Simulation summary

| compound | case | method | remark | result |
|---|---|---|---|---|
| an O vacancy with added 2 H near the interface of SiO2 on 4H-SiC(11-20) | 0.6 Å into the amorphous SiO2 from interface 1 | HSE06 | one site in one model; the passivant doesn't stay bonded at the defect; the defect moves or rebonds away from this site; not checked against measurements | binding energy of 2 H relative to free atoms (positive = bound), in charge state +1 before and after 6.87 eV; binding energy (positive if bound) relative to 2 free H atoms (Fermi level at the VBM of 4H-SiC) 6.87 eV |
| complex of one nitrogen vacancy and 2 hydrogen atoms near the interface of Si3N4 on the polar surfaces of GaN | interface 1 between GaN (Ga face, (0001)) and amorphous Si3N4, 1.5 Å into the Si3N4 | HISS | one site in one model; the defect moves or rebonds away from this site; not checked against measurements | binding energy of 2 H relative to free atoms (positive = bound), in charge state +1 before and after 5.79 eV; binding energy of 2 H relative to free atoms (positive = bound), in charge state -1 before and after 4.95 eV; binding energy relative to 2 free H atoms (positive if bound), Fermi level at mid-gap of GaN 5.79 eV; binding energy vs. 2 free H atoms (bound if > 0), Fermi energy at the conduction-band minimum of GaN 4.95 eV |